Computed values

crystal; space group; case; method; remark; result
trigonal In3PAs2; No. 164; -; DFT (r2SCAN); -; density of states within about 0.4 eV of the Fermi level 0.431 states/eV per atom
cubic VWCr2; No. 225; neutral vacant vanadium site, cell size N_atoms = 32; revTPSS; -; density of states within about 0.4 eV of the Fermi level 0.832 states/eV per atom
GdMnSi; P4/nmm; -; hybrid DFT (HSE06); -; "density of states within about 0.4 eV of the Fermi level 0.459 states/eV per atom; spin polarisation near the Fermi level -19.15 %; largest spin moment on one atom 7.333 μB"
triclinic Sn6CGe5; No. 1; Ge-site P (site 5 of 5), 1 out of 10; AM05; -; density of states within about 0.4 eV of the Fermi level 0.226 states/eV per atom
monoclinic Pd5Au2Sb; No. 12; neutral vacant Sb site, cell size N_atoms = 32; TM; doubtful: the average over energy may be far from the value at the Fermi level itself, and can even change the other way; density of states within about 0.4 eV of the Fermi level 0.683 states/eV per atom
rhombohedral V3Cr2Al2; No. 166; neutral Al antisite on the Cr site, cell size N_atoms = 28; DFT (r2SCAN); doubtful; "density of states within about 0.4 eV of the Fermi level 0.642 states/eV per atom; spin polarisation near the Fermi level 18.77 %; net spin moment of the cell 3.069 μB; largest spin moment on one atom 2.188 μB"
Ta2NbVN4; Pmm2; neutral Nb vacancy, 32-atom cell; r2SCAN-L; -; "density of states within about 0.4 eV of the Fermi level 0.264 states/eV per atom; spin polarisation near the Fermi level 18.05 %; net spin moment of the cell 1.456 μB; largest spin moment on one atom 0.387 μB"
monoclinic NbMo3S2Se6; No. 8; -; r2SCAN+D3(BJ); -; density of states within about 0.4 eV of the Fermi level 0.276 states/eV per atom